formula; symmetry; system; theory; remark; result
SrZnGa; Imm2; -; PBEsol; -; formation enthalpy -0.38 eV atom⁻¹
HgPtCl6; C2/m; two-dimensional structure, number of layers: 1; SCAN+rVV10; -; electron affinity 5.42 eV
Ta2VPd9; P4/mmm; neutral Pd on the Ta site, vs. pure elements, 24 atoms/cell; PBEsol; not the ground state; defect formation energy 0.18 eV
rock-salt indium(II) selenide; Fm-3m; (001) face, film thickness 8.7 Å; TASK; -; mean density of states in a window of roughly ±0.2 eV centred on EF 0.371 states/eV per atom
Sr2Pd4GeAs3; P-4m2; neutral As monovacancy (4-fold site), vs. pure elements, 30 atoms/cell; HSE06; doubtful: it includes the strain energy of another functional's geometry; defect formation energy 1.37 eV
D019 Ti3Sn; -; (10-11) face, film thickness 3.4 Å; r2SCAN+SOC; -; mean density of states in a window of roughly ±0.2 eV centred on EF 1.476 states/eV per atom
Cd2SnGeAs4; I-4; -; HSE06; -; "calculated largest gap near EF 0.344 eV; calculated HOMO-LUMO gap 0.344 eV"
HfNb3V2N6; P3m1; Pb atom occupying a Hf lattice site, sublattice concentration 1/4; PET-OMAD-S (machine-learned potential); -; substitutional energy 6.74 eV
Ca4Cu2SO5; C2/m; -; PBEsol; -; average volume per atom 14.7 Å^3/atom
Sc2TiRu3Si3; Cm; Sb substituting for Si (next to 3 Ru, 4 Sc and 2 Ti), 1 in 9; PBEsol; doubtful: it relaxed to a cell whose proportions differ from the given one's by over 8%; substitutional energy 1.00 eV
Cd3Hg2ZnTe6; Pm; -; r2SCAN; -; "cell length a 7.942 Å; cell length b 4.586 Å; length of lattice vector c 11.25 Å"
Mg3Ge2; P43212; In atom occupying a Ge lattice site, sublattice concentration 1/16; PBEsol; -; "cell length a 5.338 Å; length of lattice vector c 13.94 Å; ⟨d⟩ from the doped site to its 10 NNs 2.986 Å; relative change in mean atomic volume 1.242 %"
zinc-blende aluminium antimonide; -; Pt atom occupying an Al lattice site, sublattice concentration 1/27; PBEsol; doubtful; substitutional energy 1.03 eV
ordered Mg0.4Zn0.6Se0.8Te0.2; R3m; -; r2SCAN+SOC; doubtful: it includes the strain energy of another functional's geometry; formation enthalpy -0.96 eV atom⁻¹
MgNbRuAl; F-43m; -; TASK; -; me* 0.30 m_0
WRh3; P63/mmc; -; BEEF-vdW; -; mean density of states in a window of roughly ±0.4 eV centred on EF 0.755 states/eV per atom
Cs2NaCoF6; R-3m; Sr substituting for Na, 1 in 4; r2SCAN; -; "cell length a 6.285 Å; length of lattice vector c 30.69 Å; ⟨d⟩ from the doped site to its 6 NNs 2.380 Å; relative change in mean atomic volume 3.184 %"
Ti4C2PSe; P-6m2; neutral Ti monovacancy (site 1 of 2), vs. pure elements, 32 atoms/cell; HSE06; doubtful: it includes the strain energy of another functional's geometry; defect formation energy 4.60 eV
alpha-ditantalum carbide; -; Zr atom occupying a Ta lattice site, sublattice concentration 1/18; r2SCAN; -; substitutional energy 0.19 eV
Ti3Nb2Cr2; C2/m; -; HSE06; -; calculated electronic band gap 0.00 eV
SnSi6C2Ge5; P1; -; GFN1-xTB (tight binding); -; mean density of states in a window of roughly ±0.4 eV centred on EF 0.124 states/eV per atom
1T-vanadium(IV) selenide; -; Zr atom occupying a vanadium lattice site, sublattice concentration 1/9; BEEF-vdW; "not the ground state; doubtful"; substitutional energy -1.29 eV
CaNi2SiAs; I4mm; neutral Ni monovacancy, vs. pure elements, 25 atoms/cell; r2SCAN; -; defect formation energy 1.10 eV
Sc2CoAl4Ge2; I4/mmm; (100) surface, 8.0 Å film; HISS; -; calculated electronic band gap 0.00 eV
Ti4C2GeSn; P-6m2; -; BEEF-vdW; -; mean density of states in a window of roughly ±0.4 eV centred on EF 0.469 states/eV per atom
Ir2AuSi2; I4/mmm; (101) face, film thickness 6.9 Å; HISS+SOC; -; mean density of states in a window of roughly ±0.2 eV centred on EF 0.292 states/eV per atom
Cs2ZnSi; Cmcm; -; PBEsol; doubtful; me* 0.40 m_0
strontium dioxide; Immm; (100) face, film thickness 10.5 Å; r2SCAN+D3(BJ)-ATM; -; calculated electronic band gap 2.12 eV
NbNiSi; Imma; -; r2SCAN; -; "cell length a 4.774 Å; cell length b 4.892 Å; length of lattice vector c 6.675 Å"
BaSc2Se4O12; P-1; neutral Sc self-interstitial, vs. pure elements, 38 atoms/cell; r2SCAN+D3(BJ)-ATM; doubtful: it includes the strain energy of another functional's geometry; defect formation energy -2.95 eV
Ca2MgPt4Al3; P-4m2; Cd atom occupying a Mg lattice site, sublattice concentration 1/4; SevenNet-l3i5 (machine-learned potential); -; substitutional energy 0.72 eV
Sr2Ir2GaSi; P4mm; As atom occupying a Si lattice site, sublattice concentration 1/4; PBEsol; -; mean density of states in a window of roughly ±0.4 eV centred on EF 0.504 states/eV per atom